regular Si-O bond in the near-interface region of SiO2 on the (001) surface of Si0.5Ge0.5 strained to Si, 0.6 Å into the Si0.5Ge0.5 from interface 1, total charge 0, reaction: Si-O + HF → Si-F + H-O | DFT (r2SCAN) (remark: one path at one site in one model; not checked against measurements) | forward barrier: 1.02 eV | reverse barrier: 0.42 eV | reaction energy (final less initial state): 0.60 eV
OH-terminated amorphous HfO2 (6.7 OH nm⁻²), band of the antisymmetric C-H stretch of CH3 bonded to Si (6 modes per cell) at the reacting site after the step O-H* + SiMe3(NMe2) → O-SiMe3* + HNMe2, computational cell 1.2 nm² in area | rev-vdW-DF2 (remark: one small patch, and a learned potential made the glass; the product may have lower forms) | mean length of the stretching bonds: 1.104 Å
gaseous SiI(NMe2), name: (dimethylamido)iodosilicon | binary-encounter-Bethe (BEB) theory on G0W0 levels//ωB97X-D3(BJ) (remark: not checked against measurements) | electron-impact ionization rate coefficient (Maxwellian electrons, kT = 2 eV): 9.6e-16 m³/s | electron-impact ionization rate coefficient (Maxwellian electrons, kT = 3 eV): 6.3e-15 m³/s | electron-impact ionization rate coefficient (Maxwellian electrons, kT = 5 eV): 3.4e-14 m³/s | electron-impact ionization rate coefficient (Maxwellian electrons, kT = 10 eV): 1.5e-13 m³/s
zinc-blende AlAs (F-43m), vacancy of As next to interstitial H, charge +2, atom: As with 4 Al at 2.40 to 2.50 Å, 4.0 Å from the defect | r²SCAN ΔSCF (remark: such values missed their lab check; one k-point can split like atoms by about 0.3 eV) | core-level As 3d binding-energy shift (relative to the perfect crystal): 0.80 eV | initial-state part of the As 3d shift (relative to the perfect crystal): 0.82 eV | final-state (screening) part of the As 3d shift (relative to the perfect crystal): -0.02 eV
clean Rh(111), ordered monolayer of the phosphonic acid C4H11O3P (R-PO(OH)2 → RPO3H* + ½ H2, R = butyl), molecular coverage 4.6 nm⁻², 2 per periodic cell | optB88-vdW on rev-vdW-DF2 geometries (remark: this kind of calculation missed its lab check; such changes were mostly too negative; noisy by about 0.05 eV) | change in work function on coating: -1.51 eV
cubic ordered AlSb0.125As0.875 (#216), manganese at an interstitial site, atomically ordered alloy, each species in equilibrium with its pure elemental phase | rev-vdW-DF2 with HSE06 band edges (remark: a lower state may be missing; not checked against measurements) | formation energy with Fermi level in mid gap: 1.84 eV | most stable charge with Fermi level in mid gap: 2 e
amorphous 3:2:1 indium-gallium-zinc oxide, 102 O atoms, quenched, defect-free, sample ID 7 | LAK on r²SCAN geometries (remark: such values missed their lab check; a learned potential made the glass) | mean size of the quadrupole coupling C_Q of ¹⁷O (over all): 3.47 MHz | mean size of the quadrupole coupling C_Q of ¹⁷O (over the 51 bonded to 3 metals): 4.47 MHz | mean size of the quadrupole coupling C_Q of ¹⁷O (over the 51 bonded to 4 metals): 2.47 MHz
dangling bond on a Ga atom bonded to three N, with F added, near the interface of SiO2 on the polar orientations of Al0.25Ga0.75N, within Al0.25Ga0.75N at 0.5 Å from interface 1, formed by SiO2 and the metal-polar (0001) surface of Al0.25Ga0.75N | DFT (r2SCAN) (remark: one site in one model; the site was built around H, so may be tight; a lower structure may be missing; the passivant doesn't stay bonded at the defect; the defect moves or rebonds away from this site; not checked against measurements) | binding energy (positive if bound) relative to interstitial F 4.8 Å into the Al0.25Ga0.75N (Fermi level at the VBM of Al0.25Ga0.75N): 4.11 eV
the gas-phase dissociative electron attachment e⁻ + Co(vtms)(CO)(NO) → Co(vtms)(NO)⁻ + CO, vtms: vinyltrimethylsilane | B2GP-PLYP-D3(BJ)//ωB97X-D3(BJ) (remark: not checked against measurements) | thermochemical threshold energy at 0 K: 0.53 eV
MoSi2(112) surface reaction MoCl4* → MoCl3* + Cl* (tetragonal structure, Si-terminated slab, 16.9 at./nm² of preadsorbed Si), slab area 1.24 × 10⁻¹⁴ cm² per cell | harmonic transition-state theory on rev-vdW-DF2 (remark: this method missed its lab check on clean surfaces' barriers; the surface itself rearranges; the layer rearranges into a lower form than its reference; the layer has a lower arrangement that the search missed; counts from the reactant's rearranged layer; the barrier may be too low, as DFT didn't follow the whole path; may be too fast, as any rise to the separated fragments isn't counted) | log10 of the forward rate constant in s⁻¹ (200 °C): 10.3 | log10 of the forward rate constant in s⁻¹ (300 °C): 10.8 | log10 of the forward rate constant in s⁻¹ (400 °C): 11.1
O in an interstitial site at the Si-terminated 3C-SiC(111)/Si-terminated CoSi2(111) coincidence boundary, 1 solute per 1.10 nm², 9:13 surface unit cell match, twist angle 13.9°, SiC strain 1.5% and 1.5% | DFT (r2SCAN) (remark: this method missed its lab check; an idealized interface, with no sites tried inside the SiC; includes a transfer of charge that parted faces wouldn't have) | Rice-Wang change in the work of separation per solute atom (negative if embrittling) (solute on the SiC fracture surface): -0.70 eV | change in the work of separation per area (solute on the SiC fracture surface): -0.10 J/m²
amorphous Al2O3 on amorphous SiO2, Al atom (bonded to 5 O at 1.74 to 1.90 Å; 2.5 Å from the defect's centre; 4.8 Å into the amorphous Al2O3 from the interface) at an O vacancy (charge +2; 3.7 Å into the amorphous Al2O3 from the interface) in a stack | r²SCAN ΔSCF on HSE06 geometries (remark: atoms' shifts narrowly missed their lab check; one small model of the interface; includes a wider rearrangement of the stack; the frozen core made Al's shifts 12% off in test molecules) | core-level Al 2p binding-energy shift (relative to the same atom without the defect): 1.78 eV
(010) surface of YF3, reaction Y(CO)* + 3 F* → Y vacancy + YF3(CO)(g) at a top Y atom (originally bonded to 8 F), periodic surface cell, 1.66 nm² in area | r²SCAN+rVV10 (remark: not checked against measurements) | desorption energy of the etch product: 6.48 eV
reaction Hf(NH3)CpCl2* → HfCpCl2* + NH3* on Hf/N-terminated HfN(100) | rev-vdW-DF2 (remark: this method missed its lab check) | activation barrier from the adsorbed reactant: 0.14 eV
an O vacancy with added 2 H near the interface of amorphous HfO2 on amorphous SiO2 (model 2), 0.3 Å into the amorphous HfO2 from interface 1 | DFT (r2SCAN) (remark: one site in one model; a lower structure may be missing; includes a wider rearrangement of the stack; its depth differs with its charge; not checked against measurements) | binding energy (positive if bound) relative to 2 free H atoms (charge +2 before and after): 4.72 eV | binding energy (positive if bound) relative to 2 free H atoms (Fermi level at mid-gap of amorphous HfO2): 4.72 eV
rock salt GaN with Li on 16.7% of the cation sites and Ta on 16.7% of the cation sites, stress-free, one quasi-random Ga32Li8Ta8N48 cell | r²SCAN+rVV10 (remark: not checked against measurements) | lattice constant a: 4.265 Å